Simulation summary

- NaCu4As3O12 [C2/c]: r²SCAN spacing between the uppermost valence band and the next one of like spin 0.00 eV
- Zr4V3WFe4 [Amm2]: r²SCAN shortest V–Fe bond length 2.51 Å, shortest V–W bond length 2.54 Å, shortest Zr–Fe bond length 2.96 Å
- MoRb2As2O9 [P-1]: r²SCAN shear elastic modulus 15.6 GPa, Young's modulus of elasticity 39.4 GPa, Poisson coefficient 0.26, density ρ 3.90 g cm⁻³, bulk modulus B 25.0 GPa, universal anisotropy index (5G_V/GR + KV/KR − 6) 1.4
- KMnBr5 [P-1]: HSE computed electronic band gap 1.28 eV
- Sn2In6Ca [P-3m1]: r²SCAN elastic modulus c11 59.3 GPa, elastic modulus c12 50.2 GPa, elastic modulus c13 22.7 GPa, elastic modulus c33 76.4 GPa, elastic modulus c44 6.4 GPa, elastic modulus c14 1.1 GPa
- Al4IrYGe2 [R-3m]: r²SCAN mean Bader charge on yttrium atoms 1.71 e, mean Bader charge on iridium atoms -4.56 e, mean Bader charge on aluminum atoms 1.90 e, mean Bader charge on germanium atoms -2.38 e
- ZnSc2 [P6_3/mmc]: r²SCAN formation energy from the elements -0.26 eV per atom
- Ca4Pt2AgAu [R-3m]: r²SCAN optical absorption per unit volume of a small spherical particle in water between 400 and 700 nm 28 μm²/μm³, optical absorption per unit volume of a small spherical particle in water between 700 and 1350 nm 7.1 μm²/μm³
- Zn3PdTi2 [Fmmm]: r²SCAN d ln M/d ln V 3.70, bulk modulus B 119 GPa
- InRu5Hf4 [P4/mmm]: r²SCAN density of states at the Fermi level 0.21 per eV per atom
- Al2Te3 [Cc]: r2SCAN+rVV10 conduction-band density-of-states effective mass 0.75 mₑ, effective density of states in the conduction band at 300 K 1.6e+19 cm⁻³, energy separation between the two lowest conduction bands 0.09 eV, effective mass (holes) 0.73 mₑ, hole density-of-states effective mass 1.4 mₑ, valence band effective density of states Nv at 300 K 4.3e+19 cm⁻³
- Al2AgLi2 [R-3m]: r²SCAN average interband contribution to Im(ε) in the 800–2500 nm range 6.3
- C14H14Br2N6O [P-1]: r2SCAN+rVV10 E(VB) − E(VB−1) 0.00 eV
- Cs3AgSe2O8 [P-3m1]: r²SCAN me* (∥ ab) 0.45 mₑ, electron effective mass along the c axis 0.75 mₑ
- In2ZrCl5F [I4mm]: r2SCAN+rVV10 E(VB) − E(VB−1) 0.35 eV
- Cr3O5(OH) [Cm]: r2SCAN+U volume 9.2 Å³ per atom